| Formula | Symmetry | Functional | Result |
|---|---|---|---|
| YbNi4P2 | P42/mnm | DFT (r2SCAN) | average Bader volume per Yb atom 13.3 Å³; average Bader volume per Ni atom 11.1 Å³; average Bader volume per P atom 15.0 Å³ |
| Al4CoY | Pmma | DFT (r2SCAN) | average Bader volume per Y atom 16.2 Å³; average Bader volume per Co atom 31.1 Å³; average Bader volume per Al atom 13.4 Å³ |
| Cs6PbSe4 | P63mc | r²SCAN+rVV10 | average Bader volume per Cs atom 39.3 Å³; average Bader volume per Pb atom 29.8 Å³; average Bader volume per Se atom 46.1 Å³ |
| MoV6Nb | Amm2 | DFT (r2SCAN) | average Bader volume per Nb atom 16.8 Å³; average Bader volume per V atom 13.1 Å³; average Bader volume per Mo atom 19.5 Å³ |